DFT results

PBEsol+SOC gives orthorhombic Ba1 Co2 Sb2 [#69] a density of states within about 0.4 eV of the Fermi level of 0.803 states/eV per atom, a largest spin moment on one atom of 0.837 μB and a largest orbital moment on one atom, in size of 0.071 μB. optB88-vdW predicts that Ta6AgAu3 [Amm2] has a density of states within about 0.4 eV of the Fermi level of 0.601 states/eV per atom. rSCAN gives orthorhombic Pd1 Si2 Ta2 [#71] a density of states within about 0.4 eV of the Fermi level of 0.286 states/eV per atom. revTPSS gives orthorhombic ordered Ge₀.₅Si₄.₅C [#25] (ε_[100] = +0.8%, uniaxial) a density of states within about 0.4 eV of the Fermi level of 0.061 states/eV per atom.